formula, functional, remark, result
"Rh single atom on pristine 1T-phase TiS2 monolayer, free-standing", rev-vdW-DF2 on r2SCAN+rVV10 geometries, not checked against measurements, barrier to pass through the sheet from where it lands 1.67 eV
"Ca single atom + V_S(top) + V_S(bottom), same column, in free-standing 1H-TaS2 monolayer", r2SCAN+rVV10 on rev-vdW-DF2 geometries, "not checked against measurements; a trap on the path costs more to leave; noisy, as this method makes the sheet falsely magnetic", barrier to pass through the sheet from where it lands 3.28 eV
"one W atom on free-standing monolayer h-BN with a 21.8° tilt boundary of pentagons and heptagons, with N-N bonds", HSE06+rVV10 on r2SCAN+rVV10 geometries, "not checked against measurements; a trap on the path costs more to leave; from below, a trap on the path costs more to leave; the highest hop lies on one face, not in the crossing; assumes that the spin changes freely", barrier to pass through the sheet from where it lands (from above) 1.00 eV; barrier to pass through the sheet from where it lands (from below) 0.98 eV
"In single atom + V_Te(top) + V_Te(bottom), same column, in free-standing 1H-MoTe2 monolayer", RPBE on r2SCAN+rVV10 geometries, not checked against measurements; the top is a crossing of two electronic states; assumes that the spin changes freely; leaving the opening costs more, barrier to pass through the sheet from where it lands 1.38 eV; barrier to pass through the sheet from its deepest site 0.98 eV
one aluminum atom on an unsupported 1H-phase WS2 monolayer with one sulfur vacancy on the upper side, r2SCAN+rVV10, not checked against measurements; assumes that the spin changes freely, barrier to pass through the sheet from where it lands (from above) 4.89 eV; barrier to pass through the sheet from where it lands (from below) 4.19 eV
"Pd single atom + V_S(top) + V_S(bottom), same column, in free-standing 1H-MoS2 monolayer", HSE06+rVV10 on r2SCAN+rVV10 geometries, not checked against measurements, barrier to pass through the sheet from where it lands 3.83 eV
one gallium atom on an unsupported 1H-phase TaS2 monolayer with one sulfur vacancy on the upper side, r2SCAN+rVV10 on rev-vdW-DF2 geometries, "not checked against measurements; noisy, as this method makes the sheet falsely magnetic", barrier to pass through the sheet from where it lands (from above) 3.30 eV; barrier to pass through the sheet from where it lands (from below) 3.55 eV
"one K atom on a perfect, vacancy-free 1H-NbS2 ML sheet (freestanding)", RPBE on rev-vdW-DF2 geometries, not checked against measurements, barrier to pass through the sheet from where it lands 7.61 eV
one Sb atom on free-standing 1L 1H-MoS2 with a 21.8°-misoriented 5-7 tilt boundary with S-S bonds, RPBE on r2SCAN+rVV10 geometries, not checked against measurements, barrier to pass through the sheet from where it lands 1.49 eV
one Ag atom on suspended graphene with a V2 defect whose 4 dangling-bond atoms are exchanged alternately for N and O, RPBE on r2SCAN+rVV10 geometries, not checked against measurements, barrier to pass through the sheet from where it lands 1.49 eV
"one bismuth atom on an unsupported hexagonal BN monolayer with a 21.8° tilt boundary of five- and seven-membered rings, with B-B bonds", r2SCAN+rVV10, not checked against measurements; assumes that the spin changes freely, barrier to pass through the sheet from where it lands (from above) 7.69 eV; barrier to pass through the sheet from where it lands (from below) 7.69 eV
"free-standing h-BN monolayer with one B vacancy, the 3 atoms bordering it swapped for O, plus one Mn adatom", rev-vdW-DF2 on r2SCAN+rVV10 geometries, not checked against measurements; assumes that the spin changes freely, barrier to pass through the sheet from where it lands 2.16 eV
isolated cobalt atom on a free-standing hexagonal BN monolayer with a single nitrogen vacancy, RPBE on r2SCAN+rVV10 geometries, not checked against measurements; leaving the opening costs more, barrier to pass through the sheet from where it lands (from above) 3.27 eV; barrier to pass through the sheet from where it lands (from below) 3.27 eV
one Mo atom on free-standing monolayer 1H-WSe2 with one W vacancy, HSE06+rVV10 on r2SCAN+rVV10 geometries, "not checked against measurements; a trap on the path costs more to leave; from below, a trap on the path costs more to leave; leaving the opening costs more; this method shows no barrier at that structure", barrier to pass through the sheet from where it lands (from above) -0.04 eV; barrier to pass through the sheet from where it lands (from below) -0.03 eV
one Y atom on free-standing 1L 1H-MoS2 with a 21.8°-misoriented 5-7 tilt boundary with S-S bonds, RPBE on r2SCAN+rVV10 geometries, not checked against measurements; assumes that the spin changes freely; leaving the opening costs more, barrier to pass through the sheet from where it lands 1.19 eV
Zr on free-standing graphene with a quadruple vacancy formed by removing one C and its three nearest neighbours, rev-vdW-DF2 on r2SCAN+rVV10 geometries, not checked against measurements; leaving the opening costs more, barrier to pass through the sheet from where it lands 0.25 eV
one Ir atom on free-standing pristine monolayer 1H-NbS2, RPBE on rev-vdW-DF2 geometries, not checked against measurements; a trap on the path costs more to leave, barrier to pass through the sheet from where it lands 2.14 eV
isolated Bi atom on substrate-free 1H-MoS2 single layer with two side-by-side through-thickness S divacancies, RPBE on r2SCAN+rVV10 geometries, not checked against measurements, barrier to pass through the sheet from where it lands 4.05 eV
one potassium atom on free-standing monolayer 1H-WSe2 with one tungsten vacancy, HSE06+rVV10 on r2SCAN+rVV10 geometries, not checked against measurements, barrier to pass through the sheet from where it lands (from above) 2.49 eV; barrier to pass through the sheet from where it lands (from below) 2.49 eV
one Pd atom on free-standing graphene with a single C vacancy under 2% biaxial tensile strain, RPBE on r2SCAN+rVV10 geometries, not checked against measurements; leaving the opening costs more, barrier to pass through the sheet from where it lands 2.92 eV
"individual Cl atom on a suspended, defect-free single-layer h-BN membrane", rev-vdW-DF2 on r2SCAN+rVV10 geometries, "r2SCAN+rVV10 missed the one such barrier measured; bonds of the sheet break open; the atom probably desorbs more easily than it passes; partly strain, at r2SCAN+rVV10's lattice constant", barrier to pass through the sheet from where it lands 8.99 eV
one zinc atom on free-standing monolayer 1H-MoSe2 with a vacancy of one molybdenum and three of its selenium neighbours (cut from the upper face), rev-vdW-DF2 on r2SCAN+rVV10 geometries, not checked against measurements; leaving the opening costs more, barrier to pass through the sheet from where it lands (from above) 0.21 eV; barrier to pass through the sheet from where it lands (from below) 0.09 eV
one Mn atom on a free-standing trigonal-prismatic (1H) WSe2 monolayer missing two adjacent Se atoms from its upper face, RPBE on r2SCAN+rVV10 geometries, not checked against measurements, barrier to pass through the sheet from where it lands (from above) 2.97 eV; barrier to pass through the sheet from where it lands (from below) 0.57 eV
"Zn single atom + V_S(top) + V_S(bottom), same column, in free-standing 1H-WS2 monolayer", RPBE on r2SCAN+rVV10 geometries, not checked against measurements, barrier to pass through the sheet from where it lands 4.39 eV